optB88-vdW//r2SCAN+rVV10 predicts that the reaction MoO2Cl2 → MoO2Cl* + Cl* at a full inhibitor layer of pivalic acid (bound by tBuCOOH → C5H9O2* + ½ H2; 3.9 per nm²) on TiN (100), bare (1.78 nm² periodic slab model) (remark: not checked against measurements; its electronic state is in doubt; the adsorbed precursor is ionized, so this holds only at about one per cell; the reference layer relaxed to a lower form) has a barrier height measured from the adsorbed state of 2.01 eV.